Calculated properties

## potassium lithium iron oxide (K₂Li₃FeO₄) (P2₁/c)
r2SCAN+U shifted to the HSE06 gap results
direct optical absorption onset E_onset at 1 μm⁻¹: 4.73 eV
calculated E_onset − E_g: 0.13 eV
direct optical absorption onset E_onset at 10 μm⁻¹: 5.35 eV
α_direct at λ = 589 nm: 0.00 per μm
η_max of an ideal 0.5 μm thick solar cell (direct transitions only): 0.0 %

## Sm₄Ge₃S₁₂ (R3c)
r2SCAN shifted to the HSE06 gap results
remark: 4f levels left out
direct optical absorption onset E_onset at 1 μm⁻¹: 3.13 eV
calculated E_onset − E_g: 0.18 eV
direct optical absorption onset E_onset at 10 μm⁻¹: 3.61 eV
α_direct at λ = 589 nm: 0.00 per μm
η_max of an ideal 0.5 μm thick solar cell (direct transitions only): 3.3 %

## Tb₃CuSiS₇ (P6₃)
r2SCAN shifted to the HSE06 gap results
remark: 4f levels left out
direct optical absorption onset E_onset at 1 μm⁻¹: 3.14 eV
calculated E_onset − E_g: 0.47 eV
direct optical absorption onset E_onset at 10 μm⁻¹: 3.71 eV
α_direct at λ = 589 nm: 0.00 per μm
η_max of an ideal 0.5 μm thick solar cell (direct transitions only): 3.1 %

## TbCoO3 (Pnma)
r2SCAN+U shifted to the HSE06 gap results
remark: 4f levels left out
direct optical absorption onset E_onset at 1 μm⁻¹: 3.24 eV
calculated E_onset − E_g: 0.12 eV
direct optical absorption onset E_onset at 10 μm⁻¹: 3.45 eV
α_direct at λ = 589 nm: 0.00 per μm
η_max of an ideal 0.5 μm thick solar cell (direct transitions only): 2.6 %

## BaP₂TeO₈ (R32)
r2SCAN shifted to the HSE06 gap + spin-orbit coupling results
direct optical absorption onset E_onset at 1 μm⁻¹: 4.18 eV
calculated E_onset − E_g: 0.12 eV
direct optical absorption onset E_onset at 10 μm⁻¹: 4.18 eV
α_direct at λ = 589 nm: 0.00 per μm
η_max of an ideal 0.5 μm thick solar cell (direct transitions only): 0.0 %

## Sr₃PbBr₆Cl₂ (C2/m)
r2SCAN shifted to the HSE06 gap + spin-orbit coupling results
direct optical absorption onset E_onset at 1 μm⁻¹: 4.05 eV
calculated E_onset − E_g: 0.10 eV
direct optical absorption onset E_onset at 10 μm⁻¹: 4.13 eV
α_direct at λ = 589 nm: 0.00 per μm
η_max of an ideal 0.5 μm thick solar cell (direct transitions only): 0.0 %

## KAc(NH₂)₄ (C2/c)
r2SCAN shifted to the HSE06 gap results
direct optical absorption onset E_onset at 1 μm⁻¹: 4.13 eV
calculated E_onset − E_g: 0.38 eV
direct optical absorption onset E_onset at 10 μm⁻¹: 5.32 eV
α_direct at λ = 589 nm: 0.00 per μm
η_max of an ideal 0.5 μm thick solar cell (direct transitions only): 0.0 %

## C₁₃H₁₂N₄O₇ (P1̄)
r2SCAN+rVV10 shifted to the HSE06 gap results
direct optical absorption onset E_onset at 1 μm⁻¹: 2.92 eV
calculated E_onset − E_g: 0.07 eV
direct optical absorption onset E_onset at 10 μm⁻¹: 3.21 eV
α_direct at λ = 589 nm: 0.00 per μm
η_max of an ideal 0.5 μm thick solar cell (direct transitions only): 5.3 %

## SrSbF₇ (P1̄)
r2SCAN shifted to the HSE06 gap results
direct optical absorption onset E_onset at 1 μm⁻¹: 6.59 eV
calculated E_onset − E_g: 0.34 eV
direct optical absorption onset E_onset at 10 μm⁻¹: 8.24 eV
α_direct at λ = 589 nm: 0.00 per μm
η_max of an ideal 0.5 μm thick solar cell (direct transitions only): 0.0 %

## potassium gold chloride (K₆AuCl₅) (C2/m)
r2SCAN+rVV10 shifted to the HSE06 gap results
direct optical absorption onset E_onset at 1 μm⁻¹: 4.81 eV
calculated E_onset − E_g: 0.03 eV
direct optical absorption onset E_onset at 10 μm⁻¹: 4.86 eV
α_direct at λ = 589 nm: 0.00 per μm
η_max of an ideal 0.5 μm thick solar cell (direct transitions only): 0.0 %

## C₁₀H₅FO₃ (P1̄)
r2SCAN+rVV10 shifted to the HSE06 gap results
direct optical absorption onset E_onset at 1 μm⁻¹: 2.92 eV
calculated E_onset − E_g: 0.06 eV
direct optical absorption onset E_onset at 10 μm⁻¹: 2.93 eV
α_direct at λ = 589 nm: 0.00 per μm
η_max of an ideal 0.5 μm thick solar cell (direct transitions only): 5.4 %

## calcium cadmium chloride (Ca₂CdCl₆) (C2/m)
r2SCAN+rVV10 shifted to the HSE06 gap results
direct optical absorption onset E_onset at 1 μm⁻¹: 5.54 eV
calculated E_onset − E_g: 0.17 eV
direct optical absorption onset E_onset at 10 μm⁻¹: 6.33 eV
α_direct at λ = 589 nm: 0.00 per μm
η_max of an ideal 0.5 μm thick solar cell (direct transitions only): 0.0 %

## potassium sodium iron oxide (K₂Na₄Fe₂O₅) (P4₂/mnm)
r2SCAN+U shifted to the HSE06 gap results
direct optical absorption onset E_onset at 1 μm⁻¹: 3.29 eV
calculated E_onset − E_g: 0.31 eV
direct optical absorption onset E_onset at 10 μm⁻¹: 4.01 eV
α_direct at λ = 589 nm: 0.00 per μm
η_max of an ideal 0.5 μm thick solar cell (direct transitions only): 2.3 %

## Rb₆IBr₅ (C2/m)
r2SCAN+rVV10 shifted to the HSE06 gap results
direct optical absorption onset E_onset at 1 μm⁻¹: 5.24 eV
calculated E_onset − E_g: 0.04 eV
direct optical absorption onset E_onset at 10 μm⁻¹: 6.22 eV
α_direct at λ = 589 nm: 0.00 per μm
η_max of an ideal 0.5 μm thick solar cell (direct transitions only): 0.0 %

## Cs₃Sr₂Br₄Cl₃ (Imm2)
r2SCAN+rVV10 shifted to the HSE06 gap results
direct optical absorption onset E_onset at 1 μm⁻¹: 5.77 eV
calculated E_onset − E_g: 0.10 eV
direct optical absorption onset E_onset at 10 μm⁻¹: 6.71 eV
α_direct at λ = 589 nm: 0.00 per μm
η_max of an ideal 0.5 μm thick solar cell (direct transitions only): 0.0 %

## KRhAs₂O₇ (P1̄)
r2SCAN shifted to the HSE06 gap results
direct optical absorption onset E_onset at 1 μm⁻¹: 3.67 eV
calculated E_onset − E_g: 0.23 eV
direct optical absorption onset E_onset at 10 μm⁻¹: 3.96 eV
α_direct at λ = 589 nm: 0.00 per μm
η_max of an ideal 0.5 μm thick solar cell (direct transitions only): 0.7 %

## C₂₂H₂₆Cd₂N₈O₁₈ (P1̄)
r2SCAN+rVV10 shifted to the HSE06 gap results
direct optical absorption onset E_onset at 1 μm⁻¹: 3.71 eV
calculated E_onset − E_g: 0.09 eV
direct optical absorption onset E_onset at 10 μm⁻¹: 4.26 eV
α_direct at λ = 589 nm: 0.00 per μm
η_max of an ideal 0.5 μm thick solar cell (direct transitions only): 0.4 %

## Ca₂B₂O₅ (calcium pyroborate) (P2₁/c)
r2SCAN shifted to the HSE06 gap results
direct optical absorption onset E_onset at 1 μm⁻¹: 7.21 eV
calculated E_onset − E_g: 0.68 eV
direct optical absorption onset E_onset at 10 μm⁻¹: 8.12 eV
α_direct at λ = 589 nm: 0.00 per μm
η_max of an ideal 0.5 μm thick solar cell (direct transitions only): 0.0 %

## PdSb₂F₁₂ (palladium(II) hexafluoroantimonate) (P1̄)
r2SCAN+rVV10 shifted to the HSE06 gap results
direct optical absorption onset E_onset at 1 μm⁻¹: 2.89 eV
calculated E_onset − E_g: 0.02 eV
direct optical absorption onset E_onset at 10 μm⁻¹: 5.81 eV
α_direct at λ = 589 nm: 0.00 per μm
η_max of an ideal 0.5 μm thick solar cell (direct transitions only): 3.9 %

## cesium bismuth zinc chloride (CsBiZn₂Cl₈) (R3̄)
r2SCAN+rVV10 shifted to the HSE06 gap results
direct optical absorption onset E_onset at 1 μm⁻¹: 4.72 eV
calculated E_onset − E_g: 0.17 eV
direct optical absorption onset E_onset at 10 μm⁻¹: 4.94 eV
α_direct at λ = 589 nm: 0.00 per μm
η_max of an ideal 0.5 μm thick solar cell (direct transitions only): 0.0 %

## cesium yttrium manganese chloride (CsYMnCl₆) (P312)
r2SCAN+U+rVV10 shifted to the HSE06 gap results
direct optical absorption onset E_onset at 1 μm⁻¹: 5.61 eV
calculated E_onset − E_g: 0.18 eV
direct optical absorption onset E_onset at 10 μm⁻¹: 6.65 eV
α_direct at λ = 589 nm: 0.00 per μm
η_max of an ideal 0.5 μm thick solar cell (direct transitions only): 0.0 %

## calcium magnesium selenide (Ca₂MgSe₃) (Immm)
r2SCAN shifted to the HSE06 gap results
direct optical absorption onset E_onset at 1 μm⁻¹: 3.45 eV
calculated E_onset − E_g: 0.22 eV
direct optical absorption onset E_onset at 10 μm⁻¹: 4.10 eV
α_direct at λ = 589 nm: 0.00 per μm
η_max of an ideal 0.5 μm thick solar cell (direct transitions only): 1.4 %

## RbK3S2 (Pmc21)
r2SCAN+rVV10 shifted to the HSE06 gap results
direct optical absorption onset E_onset at 1 μm⁻¹: 3.54 eV
calculated E_onset − E_g: 0.13 eV
direct optical absorption onset E_onset at 10 μm⁻¹: 4.34 eV
α_direct at λ = 589 nm: 0.00 per μm
η_max of an ideal 0.5 μm thick solar cell (direct transitions only): 1.1 %

## NaLiHSiB₃O₈ (P2₁/c)
r2SCAN shifted to the HSE06 gap results
direct optical absorption onset E_onset at 1 μm⁻¹: 7.94 eV
calculated E_onset − E_g: 0.72 eV
direct optical absorption onset E_onset at 10 μm⁻¹: 8.98 eV
α_direct at λ = 589 nm: 0.00 per μm
η_max of an ideal 0.5 μm thick solar cell (direct transitions only): 0.0 %

## C₁₃H₂₂N₂O₂ (P1̄)
r2SCAN+rVV10 shifted to the HSE06 gap results
direct optical absorption onset E_onset at 1 μm⁻¹: 6.13 eV
calculated E_onset − E_g: 0.06 eV
direct optical absorption onset E_onset at 10 μm⁻¹: 6.73 eV
α_direct at λ = 589 nm: 0.00 per μm
η_max of an ideal 0.5 μm thick solar cell (direct transitions only): 0.0 %

## Co3TeO6 (C2/c)
r2SCAN+U shifted to the HSE06 gap results
direct optical absorption onset E_onset at 1 μm⁻¹: 3.43 eV
calculated E_onset − E_g: 0.65 eV
direct optical absorption onset E_onset at 10 μm⁻¹: 4.25 eV
α_direct at λ = 589 nm: 0.00 per μm
η_max of an ideal 0.5 μm thick solar cell (direct transitions only): 2.0 %

## zirconium vanadium oxide (Zr₁₁VO₂₄) (P1)
r2SCAN+U shifted to the HSE06 gap results
direct optical absorption onset E_onset at 1 μm⁻¹: 3.44 eV
calculated E_onset − E_g: 0.05 eV
direct optical absorption onset E_onset at 10 μm⁻¹: 6.04 eV
α_direct at λ = 589 nm: 0.00 per μm
η_max of an ideal 0.5 μm thick solar cell (direct transitions only): 0.4 %

## Cs3AgMg2Br8 (P-3m1)
r2SCAN+rVV10 shifted to the HSE06 gap results
direct optical absorption onset E_onset at 1 μm⁻¹: 4.98 eV
calculated E_onset − E_g: 0.55 eV
direct optical absorption onset E_onset at 10 μm⁻¹: 6.01 eV
α_direct at λ = 589 nm: 0.00 per μm
η_max of an ideal 0.5 μm thick solar cell (direct transitions only): 0.0 %

## Cs₂ReCl₄F₂ (C2/m)
r2SCAN+rVV10 shifted to the HSE06 gap results
direct optical absorption onset E_onset at 1 μm⁻¹: 3.09 eV
calculated E_onset − E_g: 0.09 eV
direct optical absorption onset E_onset at 10 μm⁻¹: 3.50 eV
α_direct at λ = 589 nm: 0.00 per μm
η_max of an ideal 0.5 μm thick solar cell (direct transitions only): 1.7 %

## Ba₃In₂(HPO₃)₆ (R3̄)
r2SCAN shifted to the HSE06 gap results
direct optical absorption onset E_onset at 1 μm⁻¹: 7.23 eV
calculated E_onset − E_g: 0.30 eV
direct optical absorption onset E_onset at 10 μm⁻¹: 7.57 eV
α_direct at λ = 589 nm: 0.00 per μm
η_max of an ideal 0.5 μm thick solar cell (direct transitions only): 0.0 %

## MnAsO₄ (manganese(III) arsenate) (Cmmm)
r2SCAN+U shifted to the HSE06 gap results
direct optical absorption onset E_onset at 1 μm⁻¹: 3.61 eV
calculated E_onset − E_g: 0.01 eV
direct optical absorption onset E_onset at 10 μm⁻¹: 4.60 eV
α_direct at λ = 589 nm: 0.00 per μm
η_max of an ideal 0.5 μm thick solar cell (direct transitions only): 0.8 %

## potassium beryllium fluoride (KBe₂F₅) (C2)
r2SCAN shifted to the HSE06 gap results
direct optical absorption onset E_onset at 1 μm⁻¹: 9.87 eV
calculated E_onset − E_g: 0.13 eV
direct optical absorption onset E_onset at 10 μm⁻¹: 10.96 eV
α_direct at λ = 589 nm: 0.00 per μm
η_max of an ideal 0.5 μm thick solar cell (direct transitions only): 0.0 %